water molecule taken up intact or as two OH groups by a loosely packed amorphous InGaZnO4 network of density 4.75 g/cm³, at a site beside a void where it rests at charge 0 as two hydroxyls, with O bonded to Zn at 2.01 Å, In at 2.29 Å, In at 2.30 Å, and O bonded to Ga at 1.91 Å, In at 2.35 Å, Fermi level at the conduction band minimum, against water vapour / HSE06 (remark: a learned potential made the glass; not checked against measurements, and a related check on crystals missed; without dispersion; one site in one model) / ΔEf (charge 0): -1.27 eV
pristine (100) surface of TiN, tricarbonyl(cycloheptatriene)molybdenum adsorbed on a full inhibitor layer of butylphosphonic acid (bound by BuPO3H2 → PC4H10O3* + ½ H2; 5.6 per nm²), 1.78 nm² supercell, gas pressure 10 Pa / transition-state theory on rev-vdW-DF2//r2SCAN+rVV10 (remark: not checked against measurements; with estimated vibrations) / log10(θ) at adsorption-desorption equilibrium for the intact molecule, 250 °C, reactions ignored: -11.2
polar o-phase (Pca21) HfO2 (011) film with 8 layers of metal ions and vacuum on both sides, c is the polar axis, positive surface N-doped and negative surface F-doped, each on 1 of its O sites per 37 Å² cell / r2SCAN+rVV10 (remark: not checked against measurements) / mid-film polar off-centering as a proportion of bulk, measured along the bulk off-centering direction: 102 % / absolute in-plane polar displacement of the cations with respect to the anions at mid-film: 0.207 Å / polar displacement Δz (cation minus anion) in the central layers of the slab, toward the positive surface: 0.209 Å
gas-phase dissociative electron attachment e⁻ + Ir(CO)(PMe3) → Ir(CO)⁻ + PMe3 / r2SCAN-D4//ωB97X-D3(BJ) (remark: not checked against measurements; includes a large, rough spin-orbit shift) / thermochemical onset at 0 K: 1.14 eV
cubic diamond (C), substitutional Sb (Sb_C), total magnetization (μB): 0 for q = +1, 1 for q = 0 / DD-r2SCAN / (+/0) CTL above the VBM: 5.29 eV / (+/0) CTL below the CBM: 0.29 eV
amorphous Si3N4 with 4.3 NH2 and 4.3 NH per nm², reaction [C3H4F3S]* + MoO2Cl2 → Cl* + [C3H4F3S]MoO2Cl at a full inhibitor layer of CF3C2H4SH (bound by CF3C2H4SH + NH2* → C3H4SF3* + NH3; 3.4 per nm²), 1.16 nm² cell / rev-vdW-DF2//r2SCAN+rVV10 (remark: not checked against measurements; from a constrained structure, not a true saddle; its edge-sharing tetrahedra may be unusually reactive; one patch of a glass that a learned potential made; the slab has a lower form; the true top may be higher) / apparent activation energy relative to the separated reactants: -0.08 eV / activation energy from the adsorbed state: 0.33 eV
AlMe2Cl adsorbed on GaAs(100)-(2×2), ending in As dimers with one H each, non-dissociative adsorption, θ = 0.78 nm⁻² / rev-vdW-DF2//r2SCAN+rVV10 (remark: not checked against measurements; counts from the monomer, though the vapour can be largely dimers) / ΔE_ads (negative means binding): -0.97 eV
cyclic adsorbate cyclo[CH2CH2CH2CH2CH] on a Rh(111) slab / optB88-vdW//rev-vdW-DF2 (remark: the same calculation in rev-vdW-DF2 missed its lab check; some starts fell apart, so it may be short-lived) / formation energy relative to CH4(g) and H2(g): 3.30 eV
Ga-Zn-O in the amorphous phase (Ga:Zn at. ratio 1:1), O atom (neighbours Ga at 1.85 Å (which has 3 O), Zn at 1.88 Å (3 O), Zn at 1.92 Å (4 O); 3.3 Å from the defect) at an O vacancy (charge +1; the missing O was bonded to 3 Ga; nearest metals Ga at 1.9 Å, Ga at 2.3 Å, Zn at 2.8 Å, Ga at 3.0 Å and Zn at 3.4 Å) / LAK on r2SCAN geometries (remark: not checked against measurements; a learned potential made the glass; this form is never the stable one in HSE06) / A_iso(¹⁷O): -62.0 MHz / ¹⁷O HFC tensor principal value of least magnitude: -51.2 MHz / principal value of A(¹⁷O) with the second-largest magnitude: -51.5 MHz / ¹⁷O hyperfine tensor eigenvalue of greatest magnitude: -83.4 MHz
O-site N dopant in amorphous InGaZnO (In/Ga/Zn = 1/2/1), O site originally coordinated by Ga (1.85 Å), Zn (1.94 Å) and In (2.27 Å) / DD-PBE0 (remark: a learned potential made the glass; not checked against measurements, and a related check on crystals missed; a single hole may be bound too weakly; one site in one model) / (+/0) CTL below the CBM: 2.06 eV / (0/-) CTL below the CBM: 1.00 eV / (+/0) CTL above the VBM: 1.75 eV / (0/-) CTL above the VBM: 2.81 eV
anatase TiO2 [I41/amd], B on Ti's site, with the pure elements as reservoirs / r2SCAN with HSE06 band edges (remark: not checked against measurements) / ΔHf (EF = E_VBM + Eg/2): 5.36 eV / lowest-formation-energy charge state at midgap: -1 e
wurtzite-type Al0.83Sc0.17N with yttrium substituted on 2.08% of the cation sites, fully relaxed, single Al39Sc8YN48 SQS / HSE06 (remark: the same calculation in r2SCAN+rVV10 missed its lab check) / piezoelectric coupling coefficient kt^2: 12.6 %
isolated neutral Mo–Ba diatomic system, most stable electronic state found, E = 0 for the dissociated atoms / scalar-relativistic Hartree-Fock (remark: not checked against measurements) / pair interaction energy at an interatomic distance of 0.8 Å: 665.8 eV / pair interaction energy at an interatomic distance of 0.9 Å: 427.6 eV / pair interaction energy at an interatomic distance of 1 Å: 282.6 eV / pair interaction energy at an interatomic distance of 1.1 Å: 187.7 eV / pair interaction energy at an interatomic distance of 1.2 Å: 126.6 eV / pair interaction energy at an interatomic distance of 1.3 Å: 85.49 eV
gas-phase reaction SeHCl → SeCl + H / ωB97M-V//PBE0-D3(BJ) / BDE at 298 K: 294.9 kJ/mol / Gibbs free energy change of the reaction at 298 K and 1 bar: 266 kJ/mol / Gibbs free energy change of the reaction at 500 K and 1 bar: 246 kJ/mol / Gibbs free energy change of the reaction at 700 K and 1 bar: 225 kJ/mol
CH2CNC* + O* -> CHCNC* + OH* on Ru (10-15) / harmonic transition-state theory on optB88-vdW//rev-vdW-DF2 (remark: the same calculation in rev-vdW-DF2 missed its lab check on barriers) / base-10 logarithm of the per-site forward rate constant in s⁻¹ at 200 °C and unit coverages: -7.5 / base-10 logarithm of the per-site forward rate constant in s⁻¹ at 300 °C and unit coverages: -3.9 / base-10 logarithm of the per-site forward rate constant in s⁻¹ at 400 °C and unit coverages: -1.3 / 300 °C reverse rate constant per site at unit coverages, log10(k/s⁻¹): -0.4
hydroxylated α-Al2O3(0001), with 15.3 bridging OH per nm², F atom (in F4HMoO; bonded to Mo; accepting an H bond from O; one of 3 alike) of the adsorbed product of the step O-MoF5* + H2O → O-MoF4(OH)* + HF (earlier: MoF6 binds at O-H and loses F as HF), coverage 0.73 per nm² / r2SCAN+rVV10 (remark: the product may have lower forms) / bonded F–Mo distance: 1.89 Å / H···A hydrogen-bond length (accepted from O): 1.88 Å / height above the topmost non-hydrogen atom of the adsorbate-free surface: 2.5 Å
F atom loss from gaseous IrH2F to form IrH2 / CCSD(T)//ωB97X-D3(BJ) (remark: not checked against measurements) / D_0: 4.01 eV
Si(001) 2×1 surface without co-adsorbates, reaction GeH2* → GeH* + H* (decomposition of an adsorbed fragment; the group's H moves to a surface Si atom that is two bonds from its site) bridging the two atoms of one dimer (Si and Si), 2.36 nm² slab cell / r2SCAN+rVV10 / TS distance between the H and Si atoms that become bonded: 1.73 Å / TS bond length of the Ge–H bond that is cleaved: 1.95 Å / lower bound on the imaginary vibrational wavenumber of the transition state: 796 cm⁻¹
Ir(cyclo[CH2CH2CHCHCH2CHCHCH])(EtCp) adsorbed on Al/Ir-terminated IrAl(110) / RPBE//rev-vdW-DF2 (remark: the same calculation in rev-vdW-DF2 missed its lab check) / ΔEf (vs. Ir(s), CH4(g), H2(g)): 18.72 eV
co-substituted orthorhombic HfO2 (space group Pbcn, No. 60) with cation-site occupancies of 3.12% Y and 3.12% Gd and 1.56% of the O sublattice unoccupied to balance the charge, fully relaxed, single Hf30YGdO63 SQS / PBEsol (remark: not checked against measurements) / smallest pseudocubic lattice constant: 4.955 Å / intermediate pseudo-cubic cell parameter: 5.202 Å / longest pseudocubic lattice parameter: 5.663 Å
stepped (000-1) surface of 4H-SiC (bilayer step height), all other surface sites capped by H, reaction Si2H6(g) → SiH3* + SiH3* (dissociative adsorption; SiH3 goes to the C atom and SiH3 to the Si atom) at an atom of a step's edge and a top atom bonded to it (bare Si and bare C), 2.62 nm² slab cell / ωB97M-V//r2SCAN+rVV10 (remark: not checked against measurements) / adsorption energy before reaction, E(adsorbed) − E(separated): -0.65 eV / reaction energy ΔE, separated reactants → product, at the most favorable site found: -3.22 eV
non-crystalline HfO2 layer over a non-crystalline Al2O3 underlayer, O atom (bonded to 3 Al at 1.79 to 2.19 Å and 1 Hf at 2.34 Å; 2.4 Å from the defect's centre; 1.5 Å into the amorphous Al2O3 from the interface) at an O vacancy (charge +2; 0.3 Å into the amorphous Al2O3 from the interface) in a stack / r2SCAN ΔSCF on HSE06 geometries (remark: atoms' shifts narrowly missed their lab check; one small model of the interface; includes a wider rearrangement of the stack; atoms move off their sites; the defect has rebonded away from its first site; the band offset between the layers probably has the wrong sign) / O 1s core-electron binding energy shift (ΔCEBE), zeroed at the interior average of the amorphous HfO2 film without the defect: 1.60 eV
wurtzite-type AlN with indium substituted on 33.3% of the cation sites, (0001) thin film, 0% epitaxial strain, one Al32In16N48 SQS supercell, lowest unconstrained path found for ferroelectric switching of 48 f.u. / HSE06 on r2SCAN+rVV10 geometries (remark: not checked against measurements) / switching barrier Eb: 87.7 meV per formula unit
the reaction MoO2F2* → MoO2F* + F* on Mo(321) / rev-vdW-DF2 (remark: this method missed its lab check; it probably has a faster way to split) / Ea from the adsorbed reactant: 0.41 eV / apparent activation barrier, referenced to the gas-phase reactant: -4.77 eV
first intermediate in the aqueous cleavage of the Si-O bond of Si(OH)3-OSi(OH)3 (a cluster model of SiO2) by HF with H3O⁺, 3 further explicit waters, etchant at 1 mol/L, its parts already together, associative path; at this point: adduct / ωB97M-V/SMD//B3LYP-D4 / Si-O WBO (bond to leaving group): 0.67 / central Si atomic charge (IAO): 1.95 e / q_IAO(leaving O): -1.02 e / Wiberg bond order (WBO) of the new silicon–fluorine bond: 0.52
the gas-phase reaction Si2H6 + NH3 → SiH2(SiH3)(NH2) + H2 / transition-state theory on ωB97M-V//PBE0-D3(BJ) (remark: not checked against measurements; the barrier from the reactants' complex may be much higher) / base-10 logarithm of the per-molecule reaction rate in s⁻¹ at 200 °C and p(co-reactant) = 100 Pa: -14.8 / base-10 logarithm of the per-molecule reaction rate in s⁻¹ at 300 °C and p(co-reactant) = 100 Pa: -11.6 / base-10 logarithm of the per-molecule reaction rate in s⁻¹ at 400 °C and p(co-reactant) = 100 Pa: -9.4
the reaction Ni(dmap)2* + O* → Ni(CH3N(CH3)CH2C(CH3)O)(dmap)* + OH* on Ni(111), dmap: 1-dimethylamino-2-propoxide / harmonic transition-state theory on r2SCAN+rVV10//rev-vdW-DF2 (remark: the same calculation in rev-vdW-DF2 missed its lab check on barriers) / base-10 logarithm of the per-site forward rate constant in s⁻¹ at 200 °C and unit coverages: 1.3 / base-10 logarithm of the per-site forward rate constant in s⁻¹ at 300 °C and unit coverages: 3.5 / base-10 logarithm of the per-site forward rate constant in s⁻¹ at 400 °C and unit coverages: 5.1 / 300 °C reverse rate constant per site at unit coverages, log10(k/s⁻¹): 2.7
gaseous Ir(iPr-amd)3, iPr-amd: N,N'-diisopropylacetamidinato / PBE0-D3(BJ) / permanent dipole moment: 0.07 D / highest occupied molecular orbital (HOMO) energy: -4.49 eV / calculated E_LUMO − E_HOMO: 4.27 eV / zero-point energy (ZPE): 1934.5 kJ/mol / standard molar entropy at 298 K: 954 J/(mol K) / harmonic wavenumber of the strongest infrared band: 1596 cm⁻¹
HCHO adsorbed on Al/Sc-terminated Al3Sc(111) / rev-vdW-DF2 / nearest surface Al distance from adsorbate C: 2.14 Å / nearest surface Sc distance from adsorbate C: 2.40 Å / nearest surface Al distance from adsorbate O: 1.86 Å / nearest surface Sc distance from adsorbate O: 2.12 Å / largest C-H bond length inside the adsorbate: 1.11 Å / C–O bond distance in the adsorbate: 1.46 Å
Si(NH2)3-NHSiH3 + H3O⁺ acid hydrolysis reaction in water (Si–N cleavage, silicon nitride cluster model), associative alternative to the lowest reaction path identified, at 1 M etchant with 3 more explicit waters / r2SCAN-D4/SMD//B3LYP-D4 (remark: this method missed its lab check; ωB97M-V's Si-N barriers are far below those from measured etch rates) / maximum Gibbs energy rise from the reactants or any minimum to a later transition state at 25 °C: 63.4 kJ/mol
In-Ga-Zn oxide (amorphous, 1:3:2 metal atomic ratio), O atom (bonded to 1 In and 2 Ga; 2.96 Å from the defect) at an O vacancy (charge 0; the missing O was bonded to 2 In and 1 Ga; nearest metals In at 1.6 Å, Ga at 1.9 Å, In at 2.0 Å, Ga at 3.2 Å and Ga at 3.2 Å) / LAK on r2SCAN geometries (remark: such values missed their lab check; a learned potential made the glass) / ¹⁷O QCC (C_Q): 5.50 MHz
gas-phase reaction InHEt2 → InEt2 + H / a collision-limit estimate on r2SCAN-D4//PBE0-D3(BJ) (remark: not checked against measurements) / upper-bound log10 k(p→∞) at 200 °C, with k in s⁻¹: -14.4 / upper-bound log10 k(p→∞) at 300 °C, with k in s⁻¹: -8.9 / upper-bound log10 k(p→∞) at 400 °C, with k in s⁻¹: -5.1